Computed values

crystal & symmetry & functional & result \\
\hline
ordered Ba$_{0.5}$Ca$_{0.5}$Au & Amm2 & r2SCAN & average QTAIM atomic volume of Ba 27.8 Å^3; average QTAIM atomic volume of Ca 16.6 Å^3; average QTAIM atomic volume of Au 37.0 Å^3 \\
Sc12Ni6Sn & Im-3 & r2SCAN & absolute value of eQV_zz/h at the nickel nucleus 30.4 MHz; maximum nickel nuclear quadrupole resonance (NQR) frequency 16.9 MHz; electric field gradient (EFG) V$_{zz}$ at tin nuclei 0.00 ×10²¹ V/m² \\
ScPd$_3$Ga$_2$ & P6$_3$/mmc & r2SCAN & electric field gradient (EFG) V$_{zz}$ at scandium nuclei -1.81 ×10²¹ V/m²; scandium electric field gradient (EFG) asymmetry parameter 0.00; absolute value of eQV_zz/h at the scandium nucleus 9.63 MHz; maximum scandium nuclear quadrupole resonance (NQR) frequency 2.06 MHz; electric field gradient (EFG) V$_{zz}$ at gallium nuclei 6.66 ×10²¹ V/m²; gallium electric field gradient (EFG) asymmetry parameter 0.00 \\
Na2CdRhF8 & Cmmm & r2SCAN & E above hull 53 meV/atom; atomisation energy per atom 3.66 eV/atom; mass density 4.03 g cm⁻³ \\